Calculated properties

Task: estimate the r2SCAN+rVV10 result for tetragonal SnO2 (110) on top of hexagonal ZnO (10-10).
Answer: ideal work of separation 1.20 J m⁻², shortest nearest-neighbor distance across the interface 1.91 angstrom and interface dipole 0.636 eV